Simulation summary

With LDA (VWN), we obtain for HfNiSi2 (Pmn2_1, no. 31) a density of electronic states g(E) within roughly 0.2 eV on either side of the Fermi level of 0.295 states/eV per atom.

Calculations on ScTaO4 (Pc) (-1% biaxial strain in the (010) plane) with PBEsol yield a strain energy per atom of 1.791 meV atom⁻¹ and a mean in-plane stress (negative in compression) of -2.538 GPa.

With PBE, we obtain for Ba2ScNbO6 (P4/mmm) (remark: doubtful: it includes the strain energy of another functional's geometry) a formation energy from the elements of -3.03 eV/atom.

Calculations on HfV2TaN4 (P3m1, no. 156) (constrained to the HfTi2TaN4 lattice) with LDA (VWN) yield a computed E_gap of 0.00 eV.

Calculations on CdS (P3_221, no. 154) with r2SCAN+rVV10 (remark: doubtful: the cell is unstable against strain in DFT) yield a bulk modulus of 87 GPa. Experimentally, CdS (hexagonal, P63mc) has a bulk modulus of 61.4 GPa (single crystal, 293 K, Reuss value from single-crystal elastic constants).

With r²SCAN, we obtain for LaTaO4 (P-4m2, no. 115) a computed E_gap of 2.40 eV.

Calculations on BiSbS2 (P3m1, no. 156) with PBE+D3(BJ) yield a density of electronic states g(E) within roughly 0.4 eV on either side of the Fermi level of 0.120 states/eV per atom.

Calculations on CrAl3O6 (R3) with HSE06 yield a magnetization M of 0.30 μ_B/atom.

With PBE, we obtain for BaO (P4/nmm) (on the lattice of PbO) an effective mass of electrons of 0.47 m₀. As measured, unstrained BaO (phase not stated) has an electron mass of 0.86 m_e (500 to 700 K, polaron, Hall mobility).

Calculations on GaAlSb2 (P3m1) (-3% biaxial strain in the (11-20) plane) with LDA yield a lowest ω_opt(Γ) (< 0 if imaginary) of 32.55 cm^-1.

With PBE, we obtain for Ti2WRu3 (Cmmm, no. 65) (ε_[100] = -0.5%, uniaxial) a maximum first-shell bond length around titanium of 2.671 angstrom and an average strain perpendicular to the loading direction of 0.177 %.

Calculations on Pb3Hf2TiO9 (P4/mmm, no. 123) (12 GPa) with r2SCANh yield a computed E_gap of 2.78 eV.

With GFN1-xTB (tight binding), we obtain for 8H-SiC (+1.6% biaxial strain parallel to (0001)) an effective mass of electrons of 0.55 m₀. As measured, unstrained SiC (α, P63mc) has an electron mass of 0.6 m_e (averaged effective mass).

With PBE, we obtain for Na2TaNbO6 (R-3) (-3% uniaxial strain along [0001]) (remark: doubtful) a harmonic mean of the directional hole effective masses of 3.233 m₀.

With PBE+U, we obtain for wolframite-type MnMoO4 (P2/c) a highest spin moment of any atom of 4.590 Bohr magnetons.

With PBEsol, we obtain for Ba4Ti2PtO10 (Cmce, no. 64) (under uniaxial strain of +3% in the [010] direction, other dimensions fixed) a strain energy per atom of 6.166 meV atom⁻¹ and a σ_uniaxial (tensile > 0) of 4.224 GPa.